DFT results

[r2SCAN] Mo3Si in Pm-3n, La migration by the vacancy mechanism, on Mo's site, paired with a vacancy of Mo (remark: not checked against measurements): solute–vacancy binding energy (positive = attractive) = 3.15 eV
[RPBE on r2SCAN geometries] RuTi in Pm-3m, Ni migration by the vacancy mechanism, on Ti's site, paired with a vacancy of Ti (remark: not checked against measurements): solute–vacancy binding energy (positive = attractive) = -0.18 eV